DFT results

r2SCAN meta-GGA gives ScGaAl2O6 [C2/c] (at 600 K) a frequency below which heat is carried (50%) of 86 cm-1 and a frequency below which heat is carried (90%) of 337 cm-1.
r2SCAN meta-GGA predicts that Ba3Ga3TaSi2O14 [No. 150] (for T = 600 K) has a frequency below which heat is carried (50%) of 45 cm-1 and a frequency below which heat is carried (90%) of 170 cm-1.
r2SCAN meta-GGA predicts that Gd(SeO3)Cl [Pnma] (at 300 K) has a frequency below which heat is carried (50%) of 42 cm-1 and a frequency below which heat is carried (90%) of 154 cm-1.
r2SCAN meta-GGA predicts that B19 MoRh [No. 51] (for T = 600 K) has a frequency below which heat is carried (50%) of 142 cm-1 and a frequency below which heat is carried (90%) of 189 cm-1.
r²SCAN+rVV10 predicts that suredaite (PbSnS3) (for T = 300 K) has a frequency below which heat is carried (50%) of 32 cm-1 and a frequency below which heat is carried (90%) of 120 cm-1.
r2SCAN meta-GGA gives YbAlO3 [Pnma] (at 300 K) a frequency below which heat is carried (50%) of 71 cm-1 and a frequency below which heat is carried (90%) of 304 cm-1.
r2SCAN meta-GGA predicts that ordered ZnSe0.2S0.8 [No. 156] (for T = 600 K) has a frequency below which heat is carried (50%) of 48 cm-1 and a frequency below which heat is carried (90%) of 99 cm-1.
r2SCAN meta-GGA predicts that NbFeSb [F-43m] (at 300 K) has a frequency below which heat is carried (50%) of 108 cm-1 and a frequency below which heat is carried (90%) of 203 cm-1.
r2SCAN meta-GGA gives thortveitite-type Sc2Si2O7 (for T = 600 K) a frequency below which heat is carried (50%) of 94 cm-1 and a frequency below which heat is carried (90%) of 403 cm-1.
r2SCAN meta-GGA predicts that CaSnO3 [Pnma] (at 600 K) has a frequency below which heat is carried (50%) of 77 cm-1 and a frequency below which heat is carried (90%) of 333 cm-1.
r2SCAN meta-GGA predicts that LaHO [No. 129] (for T = 300 K) has a frequency below which heat is carried (50%) of 58 cm-1 and a frequency below which heat is carried (90%) of 106 cm-1.
r2SCAN meta-GGA gives φ-Mn3Al10 (for T = 300 K) a frequency below which heat is carried (50%) of 89 cm-1 and a frequency below which heat is carried (90%) of 204 cm-1.
r²SCAN+rVV10 gives AgF2 [No. 60] (for T = 300 K) a frequency below which heat is carried (50%) of 41 cm-1 and a frequency below which heat is carried (90%) of 143 cm-1.
r2SCAN meta-GGA gives eta-Nb3Cr3C (for T = 600 K) a frequency below which heat is carried (50%) of 82 cm-1 and a frequency below which heat is carried (90%) of 172 cm-1.
r2SCAN meta-GGA predicts that ZnSnAsP [No. 160] (for T = 600 K) has a frequency below which heat is carried (50%) of 44 cm-1 and a frequency below which heat is carried (90%) of 88 cm-1.
r²SCAN+rVV10 gives Ba3SnP3 [No. 14] (for T = 600 K) a frequency below which heat is carried (50%) of 28 cm-1 and a frequency below which heat is carried (90%) of 92 cm-1.
r²SCAN+U gives BaMn(SO4)2 [No. 148] (for T = 600 K) a frequency below which heat is carried (50%) of 52 cm-1 and a frequency below which heat is carried (90%) of 158 cm-1.
r2SCAN meta-GGA predicts that Cu2MgO4 [No. 141] (for T = 600 K) has a frequency below which heat is carried (50%) of 99 cm-1 and a frequency below which heat is carried (90%) of 268 cm-1.
r²SCAN+rVV10 predicts that KCaBr3 [Pnma] (at 300 K) has a frequency below which heat is carried (50%) of 38 cm-1 and a frequency below which heat is carried (90%) of 136 cm-1.
r2SCAN meta-GGA gives KLi2As [No. 59] (for T = 300 K) a frequency below which heat is carried (50%) of 54 cm-1 and a frequency below which heat is carried (90%) of 127 cm-1.
r2SCAN meta-GGA predicts that Ca2PN3 [No. 64] (for T = 600 K) has a frequency below which heat is carried (50%) of 103 cm-1 and a frequency below which heat is carried (90%) of 418 cm-1.
r2SCAN meta-GGA gives Na3AlAs2 [Ibam] (at 300 K) a frequency below which heat is carried (50%) of 47 cm-1 and a frequency below which heat is carried (90%) of 231 cm-1.
r²SCAN+rVV10 gives Nb3SBr7 [P3m1] (at 300 K) a frequency below which heat is carried (50%) of 35 cm-1 and a frequency below which heat is carried (90%) of 83 cm-1.
r2SCAN meta-GGA gives Al4SiO8 [No. 12] (for T = 300 K) a frequency below which heat is carried (50%) of 141 cm-1 and a frequency below which heat is carried (90%) of 329 cm-1.